Computed values

According to r²SCAN, extra O atom at an interstitial site near the amorphous Al₂O₃/amorphous InGa₃Zn₂O₈ interface (2.9 Å into the amorphous Al2O3 from interface 2, bonded to 4 Al at charge +2, bonded to 3 Al at charge -2) (remark: one site in one model; the glass itself may hold the carrier; the same calculation in HSE06 missed its lab check) has an ε(0/-2) − E_VBM, a-InGa₃Zn₂O₈ of 1.04 eV.
At the HISS level, extra H atom at an interstitial site near the amorphous HfO₂/amorphous InGa₃Zn₂O₈ interface (0.2 Å into the amorphous InGa3Zn2O8 from interface 1, bonded to 1 O at charge +1, bonded to 1 Hf + 1 Zn at charge -1) (remark: one site in one model; one charge is only metastable; the same calculation in HSE06 missed its lab check) shows an ε(+1/0) − E_VBM, a-InGa₃Zn₂O₈ of 6.62 eV and an ε(+1/-1) − E_VBM, a-InGa₃Zn₂O₈ of 4.71 eV.